Computed values

Y4ScSb5 (I4/m), (100) surface, 19.1 Å film by DFT (PBEsol) → surface energy per unit area 0.9 J/m²
SrAg$_2$SeTe (P3m1), (11-20)-oriented surface, 9.0 Å film by HSE06 hybrid DFT → surface energy per unit area 0.4 J/m²
Ta-Ir-Zn compound TaIrZn$_2$ (I-4m2), (100)-oriented surface, 10.4 Å film by r2SCAN+D3(BJ)+SOC → surface energy per unit area 2.5 J/m²
LiBaGaP2 (C2/m), (100) surface, 10.8 Å film by HSE06 hybrid DFT → surface energy per unit area 0.9 J/m²
Li-Ba-Bi compound Li$_4$BaBi$_2$ (R-3m), (10-10)-oriented surface, 7.0 Å film by DFT-LDA (remark: doubtful: it includes the strain energy of another functional's geometry) → surface energy per unit area 0.8 J/m²
ordered Ba$_{0.75}$Sr$_{0.25}$ (C2/m), (100)-oriented surface, 6.1 Å film by r2SCAN meta-GGA → surface energy per unit area 0.3 J/m²
Li2BaAs2 (I4/mmm), (100) surface, 11.2 Å film by r2SCAN meta-GGA → surface energy per unit area 0.9 J/m²
lanthanum lutetium oxide (P3m1), (11-20)-oriented surface, 7.5 Å film by PET-OMat-S+D3(BJ) (machine-learned potential) → surface energy per unit area 1.3 J/m²
Cu2InAlTe4 (I-42m), (100) surface, 12.2 Å film by optPBE-vdW (remark: doubtful: it includes the strain energy of another functional's geometry) → surface energy per unit area 0.5 J/m²
PtPd2Cu (Cmcm), (010) surface, 7.7 Å film by PET-OMAD-S (machine-learned potential) → surface energy per unit area 1.8 J/m²
Au4Ag3In2 (C2/m), (100) surface, 8.8 Å film by PBEsol+D3 (remark: doubtful: it includes the strain energy of another functional's geometry) → surface energy per unit area 1.6 J/m²
Nb-Ru compound Nb$_2$Ru (I4/mmm), (001)-oriented surface, 19.1 Å film by HSE06 hybrid DFT (remark: doubtful: it includes the strain energy of another functional's geometry) → surface energy per unit area 3.6 J/m²
scandium bismuth oxide ScBiO$_3$ (P2$_1$/c), (001)-oriented surface, 3.8 Å film by MACE-MPA-0 (machine-learned potential) → surface energy per unit area 0.4 J/m²
Hf-Cu-Zn compound Hf$_4$CuZn$_3$ (P4/mmm), (110)-oriented surface, 4.6 Å film by BEEF-vdW (remark: doubtful: it includes the strain energy of another functional's geometry) → surface energy per unit area 1.8 J/m²
Co-Ni-Cu-Al compound CoNiCuAl (F-43m), (110)-oriented surface, 7.9 Å film by EAM (force field) → surface energy per unit area 1.4 J/m²
Ta-Au compound TaAu$_5$ (P-62m), (10-10)-oriented surface, 4.3 Å film by r2SCAN meta-GGA → surface energy per unit area 1.4 J/m²
Ti-Ag compound Ti$_2$Ag (I4/mmm), (100)-oriented surface, 4.4 Å film by HSE06 hybrid DFT (remark: doubtful: it includes the strain energy of another functional's geometry) → surface energy per unit area 2.0 J/m²
Y2NiZn (P4/mmm), (110) surface, 9.7 Å film by DFT-LDA (remark: doubtful: it includes the strain energy of another functional's geometry) → surface energy per unit area 1.2 J/m²
Ba-Mg-Au-Al compound Ba$_2$MgAu$_6$Al (R-3m), (10-10)-oriented surface, 7.9 Å film by PET-OMat-S (machine-learned potential) → surface energy per unit area 0.6 J/m²
hafnium zirconium carbide HfZr$_4$C$_4$ (I4/m), (101)-oriented surface, 11.8 Å film by PET-MAD-S 1.6 (machine-learned potential) → surface energy per unit area 2.6 J/m²
K$_3$F$_2$Br (Immm), (100)-oriented surface, 10.7 Å film by SevenNet-0 (machine-learned potential) → surface energy per unit area 0.3 J/m²
BeZnSn2As4 (I-4), (100) surface, 14.3 Å film by vdW-DF3-opt2 (remark: doubtful: it includes the strain energy of another functional's geometry) → surface energy per unit area 0.9 J/m²
SrNbNO2 (I4cm), (100) surface, 5.5 Å film by vdW-DF2 (remark: doubtful: it includes the strain energy of another functional's geometry) → surface energy per unit area 1.1 J/m²
Nb-W-Mo compound Nb$_3$WMo$_2$ (Imma), (001)-oriented surface, 13.6 Å film by HSE06 hybrid DFT (remark: doubtful: it includes the strain energy of another functional's geometry) → surface energy per unit area 3.0 J/m²
TiTa6Nb2 (P-3m1), (11-20) surface, 6.9 Å film by HSE06 hybrid DFT (remark: doubtful: it includes the strain energy of another functional's geometry) → surface energy per unit area 2.5 J/m²
Ru-Pt-Ni-Al compound RuPtNi$_2$Al$_2$ (P4mm), (110)-oriented surface, 9.9 Å film by DFT (PBEsol) → surface energy per unit area 2.1 J/m²
ordered Hf$_{0.5}$Ti$_{0.5}$N (Pmmn), (010)-oriented surface, 8.7 Å film by r2SCAN meta-GGA → surface energy per unit area 1.6 J/m²
nickel indium carbide Ni$_6$In$_2$C (Fm-3m), (111)-oriented surface, 8.6 Å film by r2SCAN+rVV10 → surface energy per unit area 1.7 J/m²
niobium chromium ruthenium nitride Nb$_2$CrRuN$_2$ (P4mm), (110)-oriented surface, 8.5 Å film by DFT (PBEsol) → surface energy per unit area 2.0 J/m²
Mn-Ir-Al compound Mn$_2$IrAl (F-43m), (110)-oriented surface, 8.3 Å film by r2SCAN+rVV10 → surface energy per unit area 2.1 J/m²
K$_2$HOBr (P2$_1$/m), (010)-oriented surface, 6.3 Å film by DFT-LDA (remark: doubtful: it includes the strain energy of another functional's geometry) → surface energy per unit area 0.3 J/m²
Ir-Co compound IrCo$_3$ (P-6m2), (11-20)-oriented surface, 3.9 Å film by MACE-MPA-0 (machine-learned potential) → surface energy per unit area 2.5 J/m²